At the PBEsol level, zinc-blende GaSb in F-43m (+2.4% biaxial strain in the (111) plane) shows an energy relative to the unstrained cell of 10.98 meV/atom and a mean in-plane stress, positive in tension of 2.517 GPa.